Calculated properties

Formula	Symmetry	Case	Theory	Remark	Result
Nb2CuSe6	C2/m	2D form, number of layers: 1	r²SCAN+D3(BJ)	-	mean nearest-neighbour distance 2.485 Å; out-of-plane distance between the outermost atoms 3.868 Å; lattice parameter a 3.392 Å; b 18.61 Å
In4S3Se3	Cm	neutral In vacancy (VIn) (site 1 of 4), 30-atom simulation cell, with respect to the elemental phases	DFT-PBEsol	-	ΔE_f 3.32 eV
Ni3Fe7	C2/m	(100)-oriented surface, 12.6 Å slab	DFT-r2SCAN	doubtful: it includes the strain energy of another functional's geometry	surface formation energy 2.39 J m-2
Hf3ZrS4Se4	P2/m	Te substituting for Se (next to 3 Hf), 1 in 8	rVV10	-	computed occupied-unoccupied gap 0.169 eV